Calculated properties

## LaW9O28 (lanthanum tungsten oxide) (space group P6mm)
r2SCAN+U results
La 5d projected DOS at the Fermi level (states/eV per La atom): 0.030
La 4f projected DOS at the Fermi level (states/eV per La atom): 0.21
W 5d projected DOS at the Fermi level (states/eV per W atom): 0.30
O 2p projected DOS at the Fermi level (states/eV per O atom): 0.059

## Ag3VTe4 (silver vanadium telluride) (space group P-43m)
r2SCAN + spin-orbit coupling results
VB split-off energy: 0.29 eV
valence-band spin-splitting energy: 4 meV
conduction-band spin splitting: 0.00 meV

## Zr8O2N3 (space group C2/m)
r2SCAN results
average volume per atom: 14.8 Å³ per atom

## Zn2NiIrO6 (space group P21/c)
HSE06 results
largest unsigned sphere-projected magnetic moment among nickel sites: 1.68 μB
largest unsigned sphere-projected magnetic moment among iridium sites: 1.13 μB
largest unsigned sphere-projected magnetic moment among oxygen sites: 0.24 μB

## Ba2Ac2Fe4O11 (barium actinium iron oxide) (space group Cmmm)
r2SCAN+U results
average volume per atom: 13.4 Å³ per atom

## Ca2AuSb (calcium gold antimonide) (space group Amm2)
HSE06 results
calculated E_gap: 0.00 eV

## CrFeAl12 (space group Amm2)
r2SCAN results
Fe–Al nearest-neighbor distance: 2.40 Å
Cr–Al nearest-neighbor distance: 2.46 Å

## C15H16N2O3S (space group P-1)
r2SCAN+rVV10 shifted to the HSE06 gap results
direct absorption edge (α = 1 μm⁻¹): 3.75 eV
calculated absorption edge offset above Eg: 0.02 eV
direct absorption edge (α = 10 μm⁻¹): 3.98 eV
α_dir(589 nm): 0.00 per μm
ideal solar cell efficiency for a 0.5 μm thick absorber with direct absorption only: 0.4 %